Task: estimate the r²SCAN result for ZnPd2SiO5 (space group P2221).
Answer: net magnetic moment 0.0 μB per atom

Task: estimate the r²SCAN result for Ca2TiVN4 (space group R-3m) (remark: the magnetic order is undecided).
Answer: net magnetic moment 0.0 μB per atom

Task: estimate the r2SCAN+U result for Ti$_{2}$Li$_{2}$K$_{3}$F$_{11}$ (space group C2/m, No. 12).
Answer: net magnetic moment 0.0 μB per atom

Q: What does r2SCANh give for Ba2ZnWO6 (space group Fm-3m)?
A: The net magnetic moment is 0.0 μB per atom.

Q: What does r²SCAN give for Fe$_{3}$N$_{3}$H$_{2}$ (space group Cmcm, No. 63)?
A: The net magnetic moment is 0.0 μB per atom.

Q: What does r2SCAN+U give for α-quartz germanium(IV) oxide?
A: The net magnetic moment is 0.0 μB per atom.

Q: What does r2SCAN+rVV10 give for NiSi2S5 (space group C2/m)?
A: The net magnetic moment is 0.0 μB per atom.

Task: estimate the HSE06+D3 result for Cu$_{2}$Bi$_{2}$Se$_{5}$ (space group P$\bar{3}$m1, No. 164).
Answer: net magnetic moment 0.0 μB per atom

Task: estimate the r2SCAN+rVV10 result for CuNaTe (space group F$\bar{4}$3m, No. 216).
Answer: net magnetic moment 0.0 μB per atom

Q: What does PBEsol give for Mn$_{8}$AsSe$_{7}$ (space group P$\bar{6}$m2, No. 187)?
A: The net magnetic moment is 0.0 μB per atom.

Q: What does r2SCAN+rVV10 give for BiIr2O7 (space group Pca21) (remark: the magnetic order is undecided)?
A: The net magnetic moment is 0.0 μB per atom.

Q: What does HSEsol give for Cd$_{2}$BaP$_{2}$ (space group P$\bar{3}$m1, No. 164)?
A: The net magnetic moment is 0.0 μB per atom.